We ran HSE06 on r²SCAN geometries on an O atom (bonded to 1 In, 2 Ga and 1 Zn; 2.83 Å from the defect) at interstitial H (charge -1; as H on metal; nearest metals Ga at 1.5 Å, Zn at 2.3 Å, Ga at 3.1 Å, Ga at 3.2 Å and Ga at 3.2 Å) in amorphous InGaZnO_x (In/Ga/Zn molar ratio 1/2/1) (remark: such values missed their lab check; a learned potential made the glass; usually not the lowest form at this charge; the sign means little, as η is near 1) and found that its C_Q (e²qQ/h) of ¹⁷O is 1.40 MHz.

We ran r2SCAN on chlorine substituted for nitrogen at the (11-21) twin boundary in WC-structured TaN (substituting for N 1.5 Å from the boundary plane, one solute atom per 0.66 nm²) (remark: not checked against measurements) and found that its impurity segregation energy with respect to a substitutional lattice site in bulk TaN (negative if bound) is -1.51 eV.

When a C atom (in C2H6Al; bonded to 3 H and Al; one of 2 alike) of the adsorbed product of the step AlMe3 → AlMe2* + Me* on W(110), with half a layer of O in threefold hollows (2×1) (coverage 0.88 per nm²) is calculated with RPBE ΔSCF on r²SCAN+rVV10 geometries (remark: not checked against measurements; the product may have lower forms), the ΔBE(C 1s) vs. C bonded to 3 H and Al in AlMe3(g) (adsorbate-free surface work function added) is -1.23 eV.

We ran r²SCAN ΔSCF on a hydroxyl's O at interstitial H (charge +1) in indium gallium oxide (amorphous, 1 In per 1 Ga) (remark: a learned potential made the glass; without the cell's charged background, about 0.2 eV higher per unit of positive charge; some sites include a lasting rearrangement of the glass) and found that its O 1s XPS binding-energy shift from the element's mean in the defect-free film (32-site average) is 1.36 eV, its shift in O 1s core-electron binding energy (ΔCEBE) from the O average of the film without defects, minimum of 32 sites is 0.53 eV, its maximum ΔEB(O 1s) over 32 sites, referenced to the mean for O in the defect-free film is 2.12 eV, its O 1s core-level shift (CLS) averaged over the 5 sites with 2 In as bonded neighbours and referenced to the mean O binding energy in the defect-free film is 1.09 eV, its O 1s core-level binding energy shift relative to the O average in the defect-free film, averaged over the 9 sites bonded to 2 In and 1 Ga is 1.43 eV and its O 1s core-level shift (CLS) averaged over the 5 sites with 3 In as bonded neighbours and referenced to the mean O binding energy in the defect-free film is 1.47 eV.

We ran r2SCAN on nitrogen substituting for oxygen together with added fluorine near the amorphous HfO2/amorphous In2O3 interface (2.3 Å into the amorphous In2O3 from interface 1) (remark: one site in one model; one charge is only metastable; the glass itself may hold the carrier; includes a wider rearrangement of the stack; its depth differs with its charge; the same calculation in HSE06 missed its lab check) and found that its (+5/+4) charge transition level above the a-In2O3 VBM is -0.30 eV.

When gaseous AlCl(NH2) (name: amidochloroaluminium) is calculated with binary-encounter-Bethe (BEB) theory on G0W0 levels//ωB97X-D3(BJ) (remark: not checked against measurements), the total electron ionization cross section at 70 eV is 9.49 Å², the total electron ionization cross section at 100 eV is 8.96 Å², the total electron ionization cross section at 200 eV is 6.82 Å², the total electron ionization cross section at 500 eV is 3.87 Å² and the total electron ionization cross section at 1000 eV is 2.31 Å².

We ran RPBE//r²SCAN+rVV10 on the reaction HBr(g) → Br(surface) + 1/2 H2(g) on Br-adsorbed ZrN(100) (θ = 2.4 Br/nm², initially adsorbate-free surface) (0.84 nm² cell) (remark: not checked against measurements) and found that its average ΔE of reaction over the coverage range from zero to the present coverage is -1.98 eV.

We ran r²SCAN+rVV10 with HSE06 band edges on Cu_{Mg} in ordered Mg0.75Cd0.25Te (space group P-43m, #215) (an ordered alloy, with the pure elements as reservoirs) (remark: not checked against measurements) and found that its ΔHf (EF = E_VBM + Eg/2) is 2.41 eV and its defect charge state q (EF at midgap) is -1 e.